Simulation summary

Crystal  System  Method  Remark  Ground-state partial charge on Ir from Bader analysis [e]  Bader charge of Ir with the core hole (hole charge included) [e]
pristine Ir(111)  surface Ir atom (bonded to 9 Ir, and to Xe of the adsorbate; level with the adsorbate-free surface's top heavy atom) beside reacted XeF2 (split into Xe (on Ir) and 2 × F (on Ir)), adsorption density 0.98 nm⁻²  r²SCAN on r²SCAN+rVV10 geometries  other products may be lower  -0.01  -0.17